Task: estimate the DFT-PBE result for 2H-AgInO2 (under biaxial strain of -1% in the (0001) plane) (remark: doubtful: the gap is so narrow that the bands may be inverted).
Answer: electron effective mass 0.28 mₑ